First-principles data

r²SCAN gives rhombohedral Fe2Ni2Al (R-3m, #166) a lattice parameter along the a axis of 3.990 Å, a lattice parameter c of 12.64 Å, a crystal density of 7.321 g/cm^3 and a mean nearest-neighbour distance of 2.448 Å.